Calculated properties

Task: estimate the LDA result for a neutral Ga-on-Ti antisite (6-fold site) in Ti5GaSb2 in I4/mcm (32-atom cell).
Answer: near-Fermi-level density of states (DOS, window half-width ≈ 0.4 eV) 0.921 states/eV per atom

Task: estimate the HSE06 result for LaPt4Al3 in C2/m, #12.
Answer: near-Fermi-level density of states (DOS, window half-width ≈ 0.4 eV) 0.222 states/eV per atom

Q: What does r2SCAN give for a Ge-for-Sb substitution (Ge_Sb) in HgSbP in P3m1, #156 (sublattice concentration 1/9) (remark: doubtful: it relaxed to a cell whose proportions differ from the given one's by over 8%)?
A: The near-Fermi-level density of states (DOS, window half-width ≈ 0.4 eV) is 0.268 states/eV per atom.

Q: What does r2SCAN+SOC give for BaPbCu2Te4 in Imma?
A: The near-Fermi-level density of states (DOS, window half-width ≈ 0.4 eV) is 0.221 states/eV per atom.

Task: estimate the r2SCAN result for a Sb-for-Si substitution (Sb_Si) in HfFeNiSi2 in I-4m2, #119 (sublattice concentration 1/10).
Answer: near-Fermi-level density of states (DOS, window half-width ≈ 0.4 eV) 0.564 states/eV per atom

Task: estimate the HSE06 result for MgIrSn in P4/nmm, #129.
Answer: near-Fermi-level density of states (DOS, window half-width ≈ 0.4 eV) 0.305 states/eV per atom, Hill-averaged shear modulus G_H 38.80 GPa, Young's modulus E in the Hill approximation 102.8 GPa, elastic tensor component C11 192.0 GPa, elastic tensor component C12 56.44 GPa and elastic tensor component C13 54.10 GPa

Task: estimate the MS1 result for MgScPd5Pt in I212121.
Answer: near-Fermi-level density of states (DOS, window half-width ≈ 0.4 eV) 0.815 states/eV per atom

Task: estimate the AM05 result for neutral antisite Ge on the Cu sublattice (Ge_Cu) (12-fold site) in Ti3Cu4Ge2 in P31m, #157 (27-atom simulation cell).
Answer: near-Fermi-level density of states (DOS, window half-width ≈ 0.4 eV) 0.603 states/eV per atom